AM05 predicts that Ta_Hf in CaHfIr in No. 129 (1 in every 8 substituted) has a mean density of states in a window of roughly ±0.4 eV centred on EF of 0.883 states/eV per atom.
r²SCAN gives the (100) surface of Ga₂STe₂ in No. 44 (6.2 Å thick film) a γ_surf of 0.4 J/m².
EAM (force field) predicts that the (112̄0) surface of Ag₄Cu₃Al in No. 160 (7.0 Å thick film) has a γ_surf of 1.2 J/m².
optPBE-vdW gives a neutral Zn vacancy in Pt9Zn2In in P4/mmm (24-atom cell, from the pure elements) (remark: doubtful: it includes the strain energy of another functional's geometry) a formation enthalpy of 1.8 eV.